Calculated properties

Ca2Mg3CdNiS7 (Pc, No. 7) was studied in r²SCAN, where its density ρ equals 2.85 g/cm^3, its E_hull (compound itself excluded from the hull) equals 136 meV/atom and its cohesive energy (E_coh) equals 4.02 eV atom⁻¹.
ZrB3 (Pmma) was studied in r²SCAN, where its density ρ equals 5.38 g/cm^3, its E_hull (compound itself excluded from the hull) equals 60 meV/atom, its cohesive energy (E_coh) equals 6.80 eV atom⁻¹ and its N(E_F) equals 0.10 per eV per atom.
Within r²SCAN, NaAgSn2F10·2H2O (P1, No. 1) is found to have a density ρ of 3.91 g/cm^3, an E_hull (compound itself excluded from the hull) of 8 meV/atom and a cohesive energy (E_coh) of 3.82 eV atom⁻¹.
When YSb (Fm-3m) is measured, the density is 5.97 g/cm³ (298 K) and the cohesive energy is 911 kJ/mol (heats of formation). rock-salt YSb was studied in r²SCAN+rVV10, where its density ρ equals 5.92 g/cm^3, its cohesive energy (E_coh) equals 4.97 eV atom⁻¹ and its N(E_F) equals 0.111 per eV per atom.
PdHf2O5 (P212121, No. 19) was studied in r²SCAN, where its density ρ equals 7.94 g/cm^3, its E_hull (compound itself excluded from the hull) equals 151 meV/atom and its cohesive energy (E_coh) equals 6.73 eV atom⁻¹.
Within r²SCAN, NaBaMnRuO6 (F-43m) is found to have a density ρ of 5.95 g/cm^3, an E_hull (compound itself excluded from the hull) of 126 meV/atom and a cohesive energy (E_coh) of 4.86 eV atom⁻¹.
Within r²SCAN, BaCo4Pt2 (P-3, No. 147) is found to have a density ρ of 10.42 g/cm^3, an E_hull (compound itself excluded from the hull) of 42 meV/atom, a cohesive energy (E_coh) of 4.94 eV atom⁻¹ and a N(E_F) of 0.46 per eV per atom.
Li3NbO3 (Pmn21, No. 31) was studied in r²SCAN, where its density ρ equals 4.20 g/cm^3, its E_hull (compound itself excluded from the hull) equals 52 meV/atom and its cohesive energy (E_coh) equals 5.10 eV atom⁻¹.
PuCuHg (Imma) was studied in r²SCAN, where its density ρ equals 13.79 g/cm^3, its E_hull (compound itself excluded from the hull) equals 68 meV/atom, its cohesive energy (E_coh) equals 2.72 eV atom⁻¹ and its N(E_F) equals 0.83 per eV per atom.
LaRuSiO5 (P-1, No. 2) was studied in r²SCAN, where its density ρ equals 5.92 g/cm^3, its E_hull (compound itself excluded from the hull) equals 70 meV/atom and its cohesive energy (E_coh) equals 6.30 eV atom⁻¹.
Within r²SCAN+rVV10, CaBi2TeSe3 (R3m, No. 160) is found to have a density ρ of 6.57 g/cm^3, an E_hull (compound itself excluded from the hull) of 23 meV/atom and a cohesive energy (E_coh) of 3.48 eV atom⁻¹.
Ta3CoB4 (Pmmm) was studied in r²SCAN, where its density ρ equals 12.84 g/cm^3, its E_hull (compound itself excluded from the hull) equals 43 meV/atom, its cohesive energy (E_coh) equals 7.38 eV atom⁻¹ and its N(E_F) equals 0.31 per eV per atom.
Mn4Ge (C2/m) was studied in r²SCAN, where its density ρ equals 6.42 g/cm^3, its E_hull (compound itself excluded from the hull) equals 143 meV/atom, its cohesive energy (E_coh) equals 3.35 eV atom⁻¹ and its N(E_F) equals 0.53 per eV per atom.
Experimentally, Ba5Sb4 (Gd5Si4 type, Pnma) has a density of 5.37 g/cm³ (X-ray density, X-ray diffraction). Within r²SCAN+rVV10, Ba5Sb4 (Cmce, No. 64) is found to have a density ρ of 5.32 g/cm^3, an E_hull (compound itself excluded from the hull) of -38 meV/atom and a cohesive energy (E_coh) of 3.79 eV atom⁻¹.
ordered Ge0.4Si0.6Se (P-1, No. 2) was studied in r²SCAN+rVV10, where its density ρ equals 4.06 g/cm^3, its E_hull (compound itself excluded from the hull) equals 43 meV/atom and its cohesive energy (E_coh) equals 3.94 eV atom⁻¹.
Within r²SCAN, Y2AgIn2 (P63/mmc, No. 194) is found to have a density ρ of 6.53 g/cm^3, an E_hull (compound itself excluded from the hull) of 99 meV/atom, a cohesive energy (E_coh) of 3.64 eV atom⁻¹ and a N(E_F) of 0.50 per eV per atom.
HfSn2O6 (Cmmm) was studied in r²SCAN+rVV10, where its density ρ equals 7.76 g/cm^3, its E_hull (compound itself excluded from the hull) equals 21 meV/atom and its cohesive energy (E_coh) equals 5.98 eV atom⁻¹.
Within r²SCAN+rVV10, Au4S (P-1) is found to have a density ρ of 14.21 g/cm^3, an E_hull (compound itself excluded from the hull) of 37 meV/atom, a cohesive energy (E_coh) of 3.66 eV atom⁻¹ and a N(E_F) of 0.19 per eV per atom.
NbPTe3Se (P-1, No. 2) was studied in r²SCAN+rVV10, where its density ρ equals 5.95 g/cm^3, its E_hull (compound itself excluded from the hull) equals 68 meV/atom, its cohesive energy (E_coh) equals 3.80 eV atom⁻¹ and its N(E_F) equals 0.22 per eV per atom.
In the lab, Bi2MoO6 (γ, Pca21) shows a density of 8.25 g/cm³ (X-ray density, X-ray diffraction). Within r²SCAN, Bi2MoO6 (Cmce, No. 64) is found to have a density ρ of 8.41 g/cm^3, an E_hull (compound itself excluded from the hull) of 57 meV/atom and a cohesive energy (E_coh) of 4.69 eV atom⁻¹.
Within r²SCAN+U, AcCoO3 (Pm-3m, No. 221) is found to have a density ρ of 9.20 g/cm^3, an E_hull (compound itself excluded from the hull) of -64 meV/atom and a N(E_F) of 0.11 per eV per atom.
LuYMgSnO6 (Pc, No. 7) was studied in r²SCAN, where its density ρ equals 7.09 g/cm^3, its E_hull (compound itself excluded from the hull) equals 41 meV/atom and its cohesive energy (E_coh) equals 6.13 eV atom⁻¹.
KTiCd5 (P4/nmm) was studied in r²SCAN, where its density ρ equals 6.24 g/cm^3, its E_hull (compound itself excluded from the hull) equals 98 meV/atom, its cohesive energy (E_coh) equals 1.57 eV atom⁻¹ and its N(E_F) equals 0.59 per eV per atom.
Within r²SCAN, Ta2MoN5 (C2/m, No. 12) is found to have a density ρ of 8.74 g/cm^3, an E_hull (compound itself excluded from the hull) of 90 meV/atom, a cohesive energy (E_coh) of 6.61 eV atom⁻¹ and a N(E_F) of 0.22 per eV per atom.